HLE17 gives substitutional iron on the tantalum site in orthorhombic tantalum pentoxide [No. 65] (1 out of 8) a total spin moment per cell of 5.008 μB and a maximum spin magnetic moment on a single atom of 3.202 μB.
DFT (r2SCAN) gives substitutional bismuth on the selenium site in tetragonal MgTl2SiSe4 [No. 121] (1 out of 16) a total spin moment per cell of 1 μB and a maximum spin magnetic moment on a single atom of 0.294 μB.
optB88-vdW predicts that substitutional antimony on the sulfur site (site 1 of 2) in monoclinic Ag2Al2S3Se [No. 5] (1 out of 12) has a total spin moment per cell of 0.991 μB and a maximum spin magnetic moment on a single atom of 0.440 μB.
DFT (r2SCAN) predicts that substitutional hafnium on the lanthanum site in orthorhombic LaCuO3 [No. 40] (1 out of 6) has a total spin moment per cell of 1 μB and a maximum spin magnetic moment on a single atom of 0.221 μB.
DFT (r2SCAN) predicts that substitutional titanium on the silver site in tetragonal silver gallium telluride [No. 122] (1 out of 8) (remark: doubtful: the moment doesn't fit the electron count, so bands are partly filled on this k-mesh) has a total spin moment per cell of 2.777 μB and a maximum spin magnetic moment on a single atom of 1.674 μB.
DFT (r2SCAN) predicts that Mn substituting for Cd (site 3 of 3) in Mg2Cd3S4Se [R3m] (8.33% Mn) has a total spin moment per cell of 5 μB and a maximum spin magnetic moment on a single atom of 4.385 μB.
BEEF-vdW predicts that substitutional potassium on the rubidium site in orthorhombic Rb2MnSe2 [No. 72] (1 out of 12) (remark: not the ground state) has a total spin moment per cell of 30 μB and a maximum spin magnetic moment on a single atom of 4.284 μB.
DFT-PBEsol gives substitutional zinc on the vanadium site in orthorhombic MgVO3 [No. 63] (8.33% Zn-doped) a total spin moment per cell of 9 μB and a maximum spin magnetic moment on a single atom of 0.696 μB.
DFT-PBEsol gives substitutional selenium on the chlorine site (site 1 of 2) in monoclinic Cs4AuHCl2 [No. 10] (1 out of 8) a total spin moment per cell of 1 μB and a maximum spin magnetic moment on a single atom of 0.490 μB.
DFT (LDA) predicts that substitutional calcium on the rubidium site in orthorhombic RbBaBr3 [No. 59] (1 out of 6) (remark: doubtful) has a total spin moment per cell of 0.167 μB and a maximum spin magnetic moment on a single atom of 0.067 μB.
DFT-PBEsol predicts that substitutional indium on the silicon site in zinc metasilicate ilmenite (1 out of 8) has a total spin moment per cell of 0.999 μB and a maximum spin magnetic moment on a single atom of 0.090 μB.
r2SCAN+rVV10 gives a neutral chromium vacancy defect in orthorhombic perovskite scandium chromite (40 atoms per supercell) (remark: not the ground state) a total spin moment per cell of 18 μB and a maximum spin magnetic moment on a single atom of 2.516 μB.